harmonic transition-state theory on r2SCAN+rVV10//rev-vdW-DF2 run on CH3OH* → CH3* + OH* on C6H6-precovered Mo(321) (1.2 C6H6/nm²), supercell area of 1.67 nm² (remark: the same calculation in rev-vdW-DF2 missed its lab check on clean surfaces' barriers; any barrier to entering the layer is left out) finished: log10 γ (reaction probability per gas-phase collision with the surface, no blocking by the layer, 300 °C) = 0.0